First-principles data

HSEsol run on GaVO4 (space group P2/c) finished: high-frequency dielectric constant = 2.99, wavenumber of the lowest optical phonon at the Γ point = 43 cm^-1, highest zone-centre phonon wavenumber with the longitudinal-optical (LO) correction = 1066 cm^-1
the Wannier-Mott model (on r²SCAN's masses and permittivity) run on francium hydride (FrH) (space group Fm-3m, cubic) finished: excitonic binding energy EB from the Mott–Wannier model = 0.328 eV, exciton Bohr radius (Wannier-Mott model) = 6.9 angstrom
r²SCANh run on Zn3Si2P4Te (space group C2, monoclinic) finished: formation enthalpy = -0.39 eV/atom
r²SCAN with the gap of HSE06, with independent particles run on Ba4CaTiNb2O12 (space group R-3m, rhombohedral) finished: film extinction coefficient at 193 nm = 1.21, film refractive index at 193 nm = 2.20
r2SCAN meta-GGA run on GaAl3N4 (space group Cm, monoclinic) finished: volume per atom = 10.7 A^3/atom
r2SCAN meta-GGA run on Hf2TiGeO8 (space group I-42m, tetragonal) finished: formation enthalpy = -3.10 eV/atom
r²SCAN+U run on Ba5SrFe4Ga2Si3O21 (space group P2) finished: bulk modulus K = 88 GPa
Boltzmann equation in PET-MAD, on a structure that the potential relaxed and DFT didn't run on Ba6PbO8 (space group Fm-3m), temperature: 300 finished: mean LTC at 300 K (phonon Boltzmann equation, machine-learned force field) = 1.51 W/(m K), κL along the highest-κL direction (BTE, MLIP, 300 K) = 1.51 W/(m K), κL along the lowest-κ direction at 300 K (MLIP, BTE) = 1.51 W/(m K), lattice thermal conductivity anisotropy ratio κ_max/κ_min at 300 K (BTE, machine-learned potential) = 1.00, direction-averaged LTC in the isotopically pure limit at 300 K (MLP-based phonon BTE) = 1.52 W/(m K), average phonon broadening relative to mode frequency at 300 K from the BTE with a machine-learning force field = 7.82 %
r2SCAN meta-GGA run on Sr8Be2GeSi5B4O28 (space group P-4, tetragonal) finished: formation enthalpy = -3.04 eV/atom
phonons at Γ and the response to a field (r²SCAN+rVV10) run on ZnSnTe2 (space group R3m, rhombohedral), temperature: 600, bands: hse06, carriers: holes, doping: 19 finished: relative permittivity εr (static, AMSET input) = 18.6, polar phonon effective energy ħω_eff = 14 meV
r2SCAN meta-GGA run on In6MoO12 (space group R-3, rhombohedral) finished: bulk modulus K = 181 GPa
GGA-PBEsol run on CoAl4Ge (space group I4/mcm) finished: formation enthalpy = -0.20 eV/atom
r2SCAN meta-GGA run on PdPtBe2 (space group Fm-3m, cubic) finished: formation enthalpy = -0.69 eV/atom
HSE06 hybrid DFT run on Ti5WO13 (space group C2) (remark: without LO-TO splitting) finished: highest Γ-point phonon frequency = 993 cm^-1
r²SCAN+rVV10 run on ZnCN2 (space group R-3m) finished: D_calc = 4.18 g/cm3, ΔE vs. competing phases = 29 meV/atom, cohesion energy = 4.88 eV/atom
HSE06 hybrid DFT run on Sn2Ge3PI (space group Fdd2, orthorhombic) finished: calculated Eg^dir = 0.40 eV